Simulation summary

[DFT-PBEsol] CsCl-type RuAl Σ75 (3 -4 0)/(2 -11 10) asymmetric grain boundary (52.2°) decorated with C interstitials, site at rank 16 of 125 in descending stability according to a machine-learned interatomic potential, solute atoms per area 0.75 nm⁻² (remark: not checked against measurements): E_seg (vs. most stable site in bulk RuAl, negative = bound) = -0.48 eV